We ran LDA on a (100)-oriented surface of tetragonal WZnAl<sub>2</sub> (I-4m2, No. 119) (5.5 Å thick layer) (remark: doubtful: it includes the strain energy of another functional's geometry) and found that its surface energy per unit area is 2.53 J/m^2.
When a (001)-oriented surface of cubic LiPF<sub>6</sub> (Fm-3m, No. 225) (14.6 Å thick layer) is calculated with PET-MAD-S 1.6 (machine-learned potential), the surface energy per unit area is 0.16 J/m^2.
We ran LDA on a (100)-oriented surface of tetragonal VCr<sub>7</sub> (I4/mmm, No. 139) (4.0 Å thick layer) (remark: doubtful: it includes the strain energy of another functional's geometry) and found that its surface energy per unit area is 3.58 J/m^2.
When a (11-20)-oriented surface of rhombohedral Ca<sub>2</sub>LuSbO<sub>6</sub> (R-3, No. 148) (8.6 Å thick layer) is calculated with MACE-MPA-0 (machine-learned potential), the surface energy per unit area is 1.19 J/m^2.